Computed values

With GGA-PBEsol, we obtain for a neutral S-on-Se antisite (site 1 of 2) in SeS (C2) (24-atom cell, S-rich) a formation energy of 0.08 eV.